Calculated properties

Compound & Symmetry & System & Method & Remark & Result \\
\hline
OH⁻-induced silicon–oxygen bond cleavage in SiF₃–OB(OH)₃⁻ (a molecular model of borosilicate glass) in aqueous medium & - & 3 further explicit waters, etchant at 1 mol/L, associative path & ωB97M-V/SMD//B3LYP-D4 & this method missed its lab check; continuum solvation is poor at so high a charge & gas-phase electronic part of the Gibbs energy barrier at 25 °C 100.8 kJ/mol; continuum solvation part of the Gibbs energy barrier at 25 °C -32.7 kJ/mol; zero-point part of the Gibbs energy barrier at 25 °C -12.0 kJ/mol; thermal enthalpy part of the Gibbs energy barrier at 25 °C -3.9 kJ/mol; entropic (-TΔS) part of the Gibbs energy barrier at 25 °C 9.5 kJ/mol \\
amorphous 4:2:3 indium-gallium-zinc oxide & - & Zn atom (bonded to 5 O; to 4 O without the defect; 3.87 Å from the defect) at interstitial H (charge -1; as H on metal; nearest metals In at 1.8 Å, Ga at 2.3 Å, Ga at 2.7 Å, Zn at 2.8 Å and Zn at 3.0 Å) & HSE06 on r²SCAN geometries & such values missed their lab check; a learned potential made the glass; usually not the lowest form at this charge & quadrupole coupling C_Q of ⁶⁷Zn 26.8 MHz \\
dissociation of BN(C(CH₃)(NCH₃))(CH₃)* into Me-amd* and B* on the Cu(111) surface & - & Me-amd: N,N'-dimethylacetamidinate & rev-vdW-DF2 & not checked against measurements & reaction energy (each species adsorbed separately) 1.90 eV \\
aqueous [Hf(C2H4NO2)(OH)5]²⁻ & - & pentagonal bipyramidal, singlet, ligand bound by 1 amine N and 1 carboxyl O; ligand, in any protonation state: glycinate & ωB97M-V/SMD//B3LYP-D4 with 12 explicit outer waters & - & total intrinsic atomic orbital charge on the outer waters -0.91 e \\
decomposition of surface-bound SiF₃ to surface-bound SiF₂ and fluorine adatom on Rh(111) & - & - & harmonic transition-state theory on r²SCAN+rVV10//rev-vdW-DF2 & the same calculation in rev-vdW-DF2 missed its lab check on barriers; the slab's lower magnetic state isn't used & log10 of the forward rate constant in s⁻¹ (200 °C) -1.1; log10 of the forward rate constant in s⁻¹ (300 °C) 1.3; log10 of the forward rate constant in s⁻¹ (400 °C) 3.1; log10 of the backward rate constant in s⁻¹ (300 °C, per site at unit coverages) 9.2 \\
amorphous 1:2:1 indium-gallium-zinc oxide & - & O atom (bonded to 1 In, 1 Ga and 2 Zn; 2.86 Å from the defect) at an O vacancy holding one H (charge +1; as H on metal; the missing O was bonded to 3 Ga; nearest metals Ga at 1.9 Å, Ga at 2.3 Å, Ga at 2.3 Å, Zn at 2.5 Å and Ga at 3.4 Å) & LAK on r²SCAN geometries & such values missed their lab check; a learned potential made the glass & quadrupole coupling C_Q of ¹⁷O -3.49 MHz \\
V_O + N near the interface of a-SiO₂ on a-InGaZnO₄ (model 2) & - & 0.4 Å into the amorphous SiO2 from interface 1 & r²SCAN & one site in one model; includes a wider rearrangement of the stack; not checked against measurements & passivation reaction energy (negative if exothermic) exchanging atoms with N2 molecules (Fermi level at mid-gap of amorphous InGaZnO4) 0.58 eV; passivation reaction energy (negative if exothermic) from NH3, releasing 3/2 H2 (Fermi level at mid-gap of amorphous InGaZnO4) 1.57 eV \\
wurtzite ZnO & P63mc & Ti on Zn's site, charge +2, no free-carrier scattering, 1e20 defects/cm³, averaged over directions & PBEsol (partly with r²SCAN force constants) + T-matrix and Boltzmann transport & the same calculation in r2SCAN missed its lab check on dopants that give free carriers & lattice thermal conductivity at 300 K (with only the defect's mass change) 45.4 W/(m K) \\
hydrolysis of the Si–C bond of Si(CH₃)₃-CH₃ (a low-k organosilicate cluster model) in aqueous solution & - & 3 further explicit waters, in pure water, dissociative path & PBE0-D3(BJ)/SMD//B3LYP-D4 & this method missed its lab check; the change with temperature is unreliable & log10 of the Eyring rate per bond in s⁻¹ (80 °C, in pure water) -19.8; log10 of the Eyring rate per bond in s⁻¹ (160 °C, in pure water) -14.9 \\
diamond cubic silicon & - & Pd–H complex (Pd_{Si}–Hᵢ), net spin 0 μB at charge +1 and 1 μB at charge 0 & r²SCAN & such values missed their lab check & emission width at 0 K (hole capture at charge 0) 0.09 eV \\
the reaction CHC* → C2* + H* on Si-terminated PtSi(011) (axes b < a < c) & - & - & harmonic transition-state theory on RPBE//rev-vdW-DF2 & - & log10 of the forward rate constant in s⁻¹ (200 °C) -9.6; log10 of the forward rate constant in s⁻¹ (300 °C) -5.7; log10 of the forward rate constant in s⁻¹ (400 °C) -3.1; log10 of the backward rate constant in s⁻¹ (300 °C, per site at unit coverages) 3.4 \\
α-silicon nitride & - & O interstitial & r²SCAN with HSE06 band edges & a lower state may be missing; the host's gap may be too narrow & transition level above valence band (+1/0) 1.02 eV; transition level below conduction band (+1/0) 5.11 eV; transition level above valence band (0/-2) 2.65 eV; transition level below conduction band (0/-2) 3.48 eV \\
reaction VOCl₃⁺(g) → VOCl₂(g) + Cl⁺(g) & - & - & ωB97M-V//ωB97X-D3(BJ) & not checked against measurements; unsure, as CCSD(T) disagrees & dissociation energy at 0 K 4.46 eV \\
decomposition of surface-bound MoOCl₃ to surface-bound MoOCl₂ and chlorine adatom on Mo(110) & - & - & rev-vdW-DF2 & this method missed its lab check; it probably has a faster way to split & activation barrier from the adsorbed reactant 0.20 eV; energy of the transition state relative to the gas-phase reactant -5.16 eV \\
decomposition of surface-bound SiH₂F₂ to surface-bound SiH₂F and fluorine adatom on Ir(211) & - & - & harmonic transition-state theory on RPBE//rev-vdW-DF2 & a pose with a barely broken bond is lower; it probably has a faster way to split & log10 of the backward rate constant in s⁻¹ (300 °C, per site at unit coverages) 6.0 \\
S impurity at the coincidence interface of (111)-oriented Ir and (0001)-oriented Ti & - & one solute atom per 1.02 nm², matched at 16:13 surface cells, rotated by 13.9°, Ti strained by 2.7% and 2.7% & RPBE & not checked against measurements; an idealized interface, with no sites tried inside the Ti; the interface's composition is only metastable; a lower structure may exist; a lower, rearranged form isn't counted & segregation energy from a substitutional site in bulk Ir (negative if bound) (most stable site) -1.40 eV \\
ZrO₂:Sr (Pca2₁, 3.12% cation-site substitution, 1.56% of O sites vacant for charge balance) & - & (111) film at 0% biaxial strain, one quasi-random Zr31SrO63 cell, lowest unconstrained path found for polarization reversal in 32 formula units & GGA-PBEsol & not checked against measurements & switching barrier 29.8 meV per formula unit \\
amorphous HfO2 & - & reaction Hf-O + HBr → Hf-Br + H-O of one molecule with one Hf-O bond, at one 2.26 Å bond picked as typical, with the attacked Hf bonded to 7 O, and the leaving O to 4 Hf at angles of 103°, 114° and 137° to the bond, in the product & r²SCAN+rVV10 & a learned potential made the glass; other bonds change too; the molecule falls apart with no barrier & Bader charge of the attacked Hf 2.58 e; Bader charge of the leaving O -1.31 e; Bader charge of the molecule's Br -0.62 e; Bader charge of the transferred H 0.63 e \\
a 2-atom Al cluster on TiN(111), with a full layer of NH in the places of the next N & - & lowest heaped or upright form & r²SCAN+rVV10 & an idealized termination & shortest Al-Al distance within the cluster 2.72 Å; shortest distance to a surface N atom 1.91 Å; net Hirshfeld spin moment on the cluster 0.1 μB; adhesion energy against the free cluster frozen in this shape (positive if bound) 3.71 eV \\
gaseous cyclohexene & - & C atom (bonded to H and 2 C; one of 2 alike), isolated molecule & HSE06 ΔSCF on r²SCAN+rVV10 geometries & - & core-level C 1s binding energy (from the vacuum level, calibrated to one measured line) 290.04 eV; core-level C 1s binding-energy shift (relative to C bonded to 4 H in gaseous CH4) -0.80 eV \\
wurtzite aluminum nitride & P6₃mc, hexagonal & Ru-on-Al substitution, charge +1 & r²SCAN & - & displacement of Ru from the lattice site 0.17 Å \\
second transition state of Si-N bond breaking during aqueous etching of SiCN with HF (modeled by the Si(CH₃)(OH)₂-NHSiH₃ cluster) & - & 3 further explicit waters, etchant at 1 mol/L, associative path; at this point: Si-N breaks & B3LYP-D4/C-PCM & - & Si-N distance (bond to the leaving group) 2.439 Å; magnitude of the imaginary frequency 148 cm-1 \\
cuprite (cuprous oxide) & - & Co interstitial & HSE & a lower state may be missing; spin-orbit coupling matters here, and is left out; a less sure level; may be too deep; less sure for a partly filled d or f shell; this method missed its lab check & transition level above valence band (+1/0) 1.84 eV; transition level below conduction band (+1/0) 0.19 eV \\
anatase TiO₂ (001), hydroxylated with 4.7 terminal OH per nm², at a HF coverage of 0.8 per nm² & - & 1.28 nm² cell & r²SCAN+rVV10 & a rebuilt layer, which a real surface needn't reach; from a provisional projection & mean ICOHP of the intact back bonds to O before the modification (surface Ti bonded to 1 F of the added atoms) -4.07 eV; mean ICOHP of the intact back bonds to O after the modification (surface Ti bonded to 1 F of the added atoms) -3.97 eV \\
sinoite (disilicon dinitride oxide) & - & Zn-on-Si substitution, in its lowest form at each charge & HSE & the supercell may bias an open shell's anisotropy; not checked against measurements & transition level above the valence band top at a hydrostatic volume change of -1.5% (-1/-2) 1.945 eV; transition level above the valence band top at a hydrostatic volume change of +1.5% (-1/-2) 1.866 eV; transition level above the valence band top at -2% biaxial strain in the (001) plane (-1/-2) 2.059 eV; transition level above the valence band top at +2% biaxial strain in the (001) plane (-1/-2) 1.819 eV; transition level above the valence band top at -1% strain under uniaxial stress along [100] (-1/-2) 1.922 eV; transition level above the valence band top at +1% strain under uniaxial stress along [100] (-1/-2) 1.884 eV \\
pristine Ru(0001) & - & band of the up-and-down vibration of H bonded to three Ru (2 modes per cell) at the reacting site after the step H2 → H* + H* (H2 dissociates at a bond to H), 1.0 nm² cell & GGA-PBEsol & such values missed their lab check in r2SCAN+rVV10; the product may have lower forms & harmonic wavenumber (intensity-weighted mean) 1127 cm-1 \\
monoclinic ordered Hf₀.₅Zr₀.₅O₂ & Pc, monoclinic & Ga–vacancy complex (Ga_{Hf}–Vac_{O}), polar orthorhombic phase, Hf and Zr in alternate (001) planes, charge +1, on the O site with 2 Hf at 2.04 to 2.14 Å and 1 Zr at 2.17 Å & r²SCAN & - & Bader charge of O (one atom 1.7 Å from the defect's centre) -1.35 e; Bader charge of O (one atom 1.9 Å from the defect's centre) -1.33 e; Bader charge of O (one atom 2.0 Å from the defect's centre) -1.32 e; Bader charge of O (one atom 2.6 Å from the defect's centre) -1.31 e; Bader charge of Zr (one atom 2.9 Å from the defect's centre) 2.64 e; Bader charge of O (mean over 2 atoms 3.0 Å from the defect's centre) -1.33 e \\
a-Ta₂O₅ with OH coverage of 4.7 nm⁻² & - & C atom (in C6H18N3Ti; bonded to 3 H and N; one of 6 alike) of the adsorbed product of the step O-H* + Ti(NMe2)4 → O-Ti(NMe2)3* + HNMe2, coverage 0.79 per nm² & r²SCAN on r²SCAN+rVV10 geometries & one small patch, and a learned potential made the glass; the surface is metastable, as it has a lower form; the product may have lower forms & Bader charge of C (ground state) 0.43 e; Bader charge of C (with the core hole, counting its charge) -0.73 e; adsorbate's gain of Bader electrons with the core hole (which overstates the charge transfer) 0.14; range of the initial-state C 1s shifts over the like atoms (highest less lowest) 0.49 eV \\
Si at the coincidence interface of Ir(111) with N-terminated TiN(111) & - & one solute atom per 1.02 nm², matched at 16:13 surface cells, rotated by 13.9°, TiN strained by 0.8% and 0.8% & GGA-PBEsol & the same calculation in r2SCAN missed its lab check; an idealized interface, with no sites tried inside the TiN & Rice-Wang change in the work of separation per solute atom (negative if embrittling) (solute on the TiN fracture surface) -0.19 eV \\
a-Al₂O₃ with OH coverage of 7.2 nm⁻² & - & surface O atom (bonded to 3 Al; accepting an H bond from O; 2.9 Å below the adsorbate-free surface's top heavy atom) beside intact adsorbed SiH2I2, coverage 0.90 per nm² & r²SCAN ΔSCF on r²SCAN+rVV10 geometries & its lab check passed, but had no case like this; one small patch, and a learned potential made the glass; the surface is metastable, as it has a lower form; partly dissociated, with a bond stretched by over 18%; a bond of the surface opens & core-level O 1s binding energy (from the vacuum level of the adsorbate-free surface, calibrated to one measured line) 536.08 eV; core-level O 1s binding-energy shift (relative to the substrate's own line) 0.04 eV; initial-state part of the O 1s shift (relative to the substrate's own line) 0.00 eV; final-state (screening) part of the O 1s shift (relative to the substrate's own line) 0.04 eV \\
gas-phase dissociation GaF3(py)⁻ → GaF2(py)⁻ (as loosely held pieces) + F & - & py: pyridine & ωB97M-V//ωB97X-D3(BJ) & not checked against measurements & dissociation energy at 0 K 4.58 eV \\
bare GaN(10-10) facet & - & reaction Hf(NMe2)4 → Hf(NMe2)3* + NMe2* (dissociative adsorption), 0.99 nm² cell & HSE06-D3(BJ)//r²SCAN+rVV10 & r2SCAN+rVV10 missed its lab check on barriers; a higher saddle may lie on the way; crowded by its periodic images; other bonds change too & activation barrier (from the adsorbed state) 0.55 eV; transition-state energy (relative to the separated reactants) -4.45 eV; reverse barrier 0.10 eV \\